Computed values

| crystal | space group | system | method | remark | result |
|---|---|---|---|---|---|
| a-SiO2 slab with 4.1 surface OH per nm² | - | reaction [C4H7O2]* + Ru(EtCp)2 → EtCp* + [C4H7O2]Ru(EtCp) (Ru(EtCp)2 = bis(ethylcyclopentadienyl)ruthenium) at a full inhibitor layer of butanoic acid (bound by nPrCOOH + OH* → C4H7O2* + H2O; 3.4 per nm²), 1.45 nm² slab cell, gas phase at 10 Pa | transition-state theory on ωB97M-V//r²SCAN+rVV10 | not checked against measurements; a higher saddle may lie on the way; from a constrained structure, not a true saddle; one patch of a glass that a learned potential made; the slab has a lower form; with estimated vibrations | common logarithm of the forward reaction rate coefficient (per second, from the adsorbed state) at 250 °C -30.1 |
| one scandium atom on free-standing monolayer 1H-WS2 with one tungsten vacancy | - | where the adatom comes to rest | r²SCAN+rVV10 | - | q_Bader(Sc) 1.69 e; Hirshfeld spin moment of Sc 0.08 μ_B; total magnetization 1 μ_B; shortest Sc-S distance 2.51 Å; shortest Sc-W distance 3.24 Å |
| rock salt-type AlN:Zn,Si (12.5% Zn, 12.5% Si, relative to all cations) | - | cell and ions relaxed to zero stress, single Al36Zn6Si6N48 SQS cell | r2SCAN | the same calculation in r2SCAN+rVV10 missed its lab check | total energy relative to the wurtzite structure 472.1 meV per formula unit |
| an interstitial O2 molecule in amorphous In-Zn oxide (In:Zn = 1:2) | - | charge -2, as a peroxide ion, with O bonded to Zn at 1.94 Å, Zn at 1.98 Å, and O bonded to Zn at 2.10 Å, Zn at 2.19 Å, Zn at 2.24 Å | r2SCAN | a learned potential made the glass; in a larger cell the conduction band may take its electrons | distance between the two bonded oxygen atoms 1.501 Å; highest harmonic vibrational frequency of the defect atoms (host fixed) 837 cm-1; avg. Bader charge per atom of that O -0.71 e |
| single Ru adatom on Mo(110) with Zr in a quarter of its top layer | - | - | r²SCAN+rVV10 | the added element's arrangement is assumed | shortest distance to an Mo atom at the most stable adsorption site 2.41 Å; vertical adatom height in the most favourable adsorption site, referenced to the clean surface's outermost atom 1.47 Å; net Bader charge at the lowest-energy adsorption site -0.79 e; absolute Hirshfeld spin moment of the adatom at its most stable site 0.00 μ_B |
| Cl-covered monoclinic HfO2(-111), 9.2 Cl atoms/nm² | - | ligand transfer Cl* + Al(CH3)3 → CH3* + AlCl(CH3)2, which hands CH3 to a top Hf atom (originally bonded to 4 O and 3 Cl), cell area 1.31 nm² | transition-state theory on RPBE//r²SCAN+rVV10 | r2SCAN+rVV10 missed its lab check on barriers; a lower path may exist; includes the strain of a crowded layer | log10 of the reaction rate per free site (s⁻¹) from the gas at 1 Torr and 150 °C -22.1; log10 of the reaction rate per free site (s⁻¹) from the gas at 1 Torr and 250 °C -18.1; log10 of the reaction rate per free site (s⁻¹) from the gas at 1 Torr and 350 °C -15.4 |
| titanium nitride (TiN) | Fm-3m, no. 225 | freestanding 0.37-nm-thick (111)-oriented thin film, conduction along [1-21] at 300 K, 3 layers of atoms, each face ending in titanium | PBEsol on rescaled r²SCAN geometries | not checked against measurements | G_ball/W (ΔEF = -0.2 eV) 5.03 G₀/nm; G_ball/W (ΔEF = -0.1 eV) 4.99 G₀/nm; G_ball/W (ΔEF = +0.1 eV) 5.16 G₀/nm; G_ball/W (ΔEF = +0.2 eV) 5.15 G₀/nm |
| amorphous 2:1:1 indium-gallium-zinc oxide | - | In atom (bonded to 5 O at 2.07 to 2.32 Å) (the higher in coupling of 2 such), defect-free, melt-quenched sample 7 | r²SCAN with semicore states | such values missed their lab check, which had only other elements; a learned potential made the glass; the sign means little, as η is near 1 | ¹¹⁵In NQCC (C_Q) 100 MHz |
| amorphous Ga2O3 | - | O atom (bonded to 3 Ga; 2.99 Å from the defect) at interstitial H (charge +1; as a hydroxyl; nearest metals Ga at 2.4 Å, Ga at 2.5 Å, Ga at 2.7 Å, Ga at 3.1 Å and Ga at 3.3 Å) | LAK on r²SCAN geometries | such values missed their lab check; a learned potential made the glass; includes a lasting rearrangement of the glass | ¹⁷O C_Q 5.53 MHz |
| the gas-phase dissociation HfCl3(NEtMe)⁺ → HfCl3 + NEtMe⁺ (rearranged) | - | - | ωB97M-V//ωB97X-D3(BJ) | not checked against measurements | energy of dissociation at 0 K 0.97 eV |
| amorphous indium-gallium oxide (2:1 In:Ga) | - | In atom (bonded to 6 O; 3.90 Å from the defect) at interstitial H (charge -1; as a hydroxyl; nearest metals Ga at 2.4 Å, In at 2.4 Å, Ga at 2.4 Å, In at 2.7 Å and Ga at 2.7 Å) | r2SCAN | such values missed their lab check, which had only other elements; a learned potential made the glass; the structure isn't a minimum in HSE06; metals trap two of the electrons, and in HSE06 such forms are almost never as stable as charge +1 | ¹¹⁵In NQCC (C_Q) -290 MHz; ηQ 0.36 |
| La on Ti's site in a stack of monoclinic HfO2(001) between Ti3AlC(001) electrodes | - | in the electrode's outer plane at interface 1, at a site bonded to 4 Al + 1 C + 1 O, 7.5×10¹³ per cm² | HSE06 | one site in one model; run without spin; a hybrid's energy for a metal is a doubtful reference; not checked against measurements | defect formation energy with EF fixed at the electrode's Fermi level and bulk dhcp La and hcp Ti as reservoirs 0.65 eV |
| sapphire (aluminum oxide) | - | Hf_Al, total spin moment of 0 μB in the -1 charge state and 1 μB in the -2 charge state | HSE06 + one-dimensional multiphonon theory | depends on where the coupling is taken; such values missed their lab check badly, and real capture can be far faster | direct NMP electron capture cross section, 300 K, charge state -1 2.2e-22 cm²; direct NMP electron capture cross section, 450 K, charge state -1 3.4e-21 cm²; electron trapping coefficient at 300 K via direct multiphonon emission, trap charge state -1 prior to capture 4.1e-15 cm³/s; local Arrhenius activation energy of the electron-capture cross-section σn at about 300 K, trap charge -1 before capture 0.19 eV |
| amorphous 1:1:2 indium-gallium-zinc oxide | - | O atom (bonded to 1 Ga and 2 Zn; to 1 In, 1 Ga and 2 Zn without the defect; 3.04 Å from the defect) at an O vacancy holding two H (charge +2; as one H on metal and a hydroxyl; the missing O was bonded to 3 In and 1 Zn; nearest metals Zn at 1.9 Å, In at 2.0 Å, In at 2.3 Å, In at 2.9 Å and Zn at 3.7 Å) | r2SCAN | not checked against measurements; a learned potential made the glass; without the cell's charged background, about 0.2 eV higher per unit of positive charge; with the core hole its sign may differ | initial-state ΔBE(O 1s) vs. the O mean in the defect-free film 0.35 eV; initial-state oxygen 1s core-electron binding energy minus that of the same atom without the defect 0.09 eV |
| Si0.5Ge0.5(100)-2×1 with one H saturating the dangling bond of each dimer atom | - | etch step (*Ge)(*Si)SiH2 + H(g) → (*Ge)SiH3 + *Si• (H• breaking the Si-Si back bond; once the site has reacted with 1 H2), at a site with one Si that starts bonded to H at 1.49, H at 1.49, Si at 2.35 and Ge at 2.39 Å, whose 2.35 Å bond breaks, 1.22 nm² cell | rev-vdW-DF2//r²SCAN+rVV10 | not checked against measurements; one random arrangement of the alloy | reaction energy ΔEr (product relative to isolated reactants) -1.20 eV |
| interstitial C at the Σ9 (221)[1-10] symmetric tilt grain boundary in CsCl-type NiAl | - | energetically preferred interstitial position, 0.74 nm² of boundary area per solute atom | r2SCAN | not checked against measurements | segregation energy referenced to an interstitial site in bulk NiAl (negative values favor segregation) -1.14 eV |
| lone Cs adatom on a suspended h-BN sheet, one layer thick, with a tetravacancy of one N and its three neighbours, its 6 edge atoms replaced by O | - | - | rev-vdW-DF2 on r²SCAN+rVV10 geometries | not checked against measurements | energy barrier for passing through the monolayer from the landing site 1.68 eV |
| CF3 adsorbed on silicon (100)-(2×1) terminated with one H per dimer atom | - | coverage 0.85 per nm², reacted: split into CF2 (on Si) and F (on Si), 1 C-F bond opened | RPBE-D3//r²SCAN+rVV10 | not checked against measurements; other products may be lower | ΔE_ads, reactive, from the gas phase (exothermic < 0) -1.45 eV |
| reaction intermediate for cleavage of the Ge–Si bond in Ge(SiH3)(OH)2-SiH3 (SiGe cluster model) by HCl in aqueous solution | - | 3 further explicit waters, etchant at 1 mol/L, its parts already together, direct path with no adduct; at this point: with the bond broken and a new group on the center | ωB97M-V/SMD//B3LYP-D4 | - | partial charge on the central Ge from IAO population analysis 1.15 e; IAO atomic charge on the departing Si atom -0.27 e; Wiberg bond index of the newly formed Ge–Cl bond 0.83 |
| titanium trialuminide (TiAl3) | I4/mmm, no. 139 | Mn solute, rich conditions defined by equilibrium with the elemental solids or by vacancy formation energies falling to zero, other intermetallic or compound phases disregarded | optB86b-vdW on r²SCAN geometries | the same calculation in r2SCAN missed its lab check; this route is in doubt | equilibrium activation energy for diffusion by the Al vacancy mechanism, relative to its most stable site (Ti-rich limit) 2.59 eV; equilibrium activation energy Q for diffusion via Al vacancies in the Al-rich limit, measured from its lowest-energy site 4.68 eV |
| gaseous B2H6 | - | name: diborane | binary-encounter-Bethe (BEB) theory on Hartree-Fock orbitals with an ωB97M-V threshold | not checked against measurements | total cross section for ionization by electron impact at 200 eV 4.32 Å²; total cross section for ionization by electron impact at 500 eV 2.47 Å²; total cross section for ionization by electron impact at 1000 eV 1.48 Å² |
| chlorine-passivated silicon (001) surface with 2×1 periodicity | - | neutral Al atom on Si's site, surface supercell of 2.36 nm² | rev-vdW-DF2//r²SCAN+rVV10 | r2SCAN+rVV10 missed its lab check | energy change on moving the atom from the ninth layer to the top layer -0.72 eV; segregation energy from the ninth to the second atomic layer, negative if favourable 0.00 eV; ΔE(9→3) between dimer rows, negative when favorable -0.21 eV; E(layer 3, under a dimer row) − E(layer 9) 0.11 eV; ΔE_seg (L9 → L4, trough site between dimer rows), <0 favourable -0.14 eV; ΔE(9→4) under a dimer row, negative when favorable 0.09 eV |
| CuAl | C2/m | randomly placed Cu atoms on Al sites, 12.0 per 100 lattice sites, or 24% of the Al sites | PBEsol | a cell changed shape, which a film might not allow | shortest Al–Al distance 2.69 Å; smallest separation between any aluminum atom and its nearest copper neighbour 2.34 Å; shortest Cu–Cu distance 2.35 Å |
| wurtzite-type AlN with strontium substituted on 4.17% and tin on 4.17% of the cation sites | - | 0 GPa, one Al44Sr2Sn2N48 quasirandom supercell, lowest of the unconstrained ferroelectric switching paths found, 48 formula units | r2SCAN | not checked against measurements | transition-state energy for polarization switching, relative to the initial polar state 80.5 meV per formula unit |